Calculated properties

## MgScGa (space group P31m)
r2SCAN results
lattice parameter a: 6.992 Å
length of lattice vector c: 4.227 Å